Calculated properties

Formula & Symmetry & Theory & Elastic bulk modulus [GPa] & Shear modulus μ [GPa] & Young's modulus [GPa] \\
\hline
orthorhombic BaLa$_{2}$O$_{4}$ & No. 63 & r²SCAN & 99 & 35 & 94 \\
monoclinic potassium tetrafluoroargentate(III) & No. 12 & r²SCAN & 21 & 11 & 27 \\
Ba2Pb2Al2O7 & P-3 & r²SCAN & 72 & 37 & 95 \\
trigonal KH$_{3}$PO$_{4}$Cl & No. 143 & r2SCAN+rVV10 & 23 & 9 & 25 \\